First-principles data

Formula & Theory & Remark & Thermochemical reaction threshold ΔE(0 K) [eV] \\
\hline
gas-phase electron-impact dissociative ionization MgH(NiPr$_{2}$) + e⁻ → NiPr$_{2}$⁺ (rearranged) + MgH + 2e⁻ & CCSD(T)//ωB97X-D3(BJ) & not checked against measurements & 7.90 \\
the gas-phase dissociative ionization e⁻ + Cr(CO)5(PF3) → Cr(CO)5 + PF3⁺ + 2 e⁻ & PBE0-D3(BJ)//ωB97X-D3(BJ) & not checked against measurements & 12.98 \\
gas-phase dissociative ionization e⁻ + Y(NEtMe)2(OH) → Y(NEtMe)(OH)⁺ (rearranged) + NEtMe + 2 e⁻ & ωB97M-V//ωB97X-D3(BJ) & not checked against measurements & 8.65 \\
gas-phase ion-pair formation e⁻ + GaCpCl2 → GaCpCl⁺ + Cl⁻ + e⁻ & CCSD(T)//ωB97X-D3(BJ) & not checked against measurements & 7.11 \\